Hg3SeS2 (Cc, monoclinic), Mg interstitial defect by the study of a defect (r2SCAN+rVV10, against HSE06's band edges) → defect formation energy E_f (EF at midgap, most favorable chemical potentials) 0.08 eV, formation energy of the interstitial with the Fermi level at midgap, referenced to the pure element -2.84 eV
Cd4BeTe5 (I-4, tetragonal), substitutional Sb impurity at the Te site by the study of a defect (r2SCAN+rVV10, against HSE06's band edges, with one trapped carrier's self-interaction removed) → defect formation energy E_f (EF at midgap, most favorable chemical potentials) 0.47 eV, defect formation energy at mid-gap on the lowest-energy site under the most favorable growth conditions 0.47 eV
YAl2N3 (Cmc21), interstitial Zn by the study of a defect (r2SCAN, against HSE06's band edges, with one trapped carrier's self-interaction removed) → defect formation energy E_f (EF at midgap, most favorable chemical potentials) 3.34 eV, formation energy of the interstitial with the Fermi level at midgap, referenced to the pure element 3.34 eV
Zn2Mo3O8 (P63mc), P on O's site by the study of a defect (r2SCAN, against HSE06's band edges) → defect formation energy E_f (EF at midgap, most favorable chemical potentials) 2.21 eV